DFT results

- C2/m TiO(20-1) on Fm-3m SrS(100): r2SCAN+rVV10 with HSE06 band edges (remark: this method failed a lab check: a barrier's change between two metals on one substrate) n-type SBH 0.855 eV, p-type SBH 2.56 eV
- cubic ZnS(110) contacted by PtIn2(110): r2SCAN+rVV10 with HSE06 band edges (remark: this method failed a lab check: a barrier's change between two metals on one substrate) n-type SBH 1.33 eV, p-type SBH 2.07 eV
- a-LaScO3/4H-SiC interface: r2SCAN with hybrid band edges (remark: a learned potential made the glass; this method failed a lab check: barrier for electrons) ΔE_c (LaScO3 relative to 4H-SiC) 0.0300 eV
- rhombohedral MoS2(0001) contacted by Pd3Te2(110): r2SCAN+rVV10 with HSE06 band edges (remark: this method failed a lab check: a barrier's change between two metals on one substrate) n-type SBH 0.487 eV, p-type SBH 0.924 eV